Computed values

## InGa2Al2Sb2As3 in Cm
r²SCAN results
remark: doubtful: it includes the strain energy of another functional's geometry
energy of mixing from InGa2Al2Sb5 and InGa2Al2As5 in the Cm structure: 16.85 meV/atom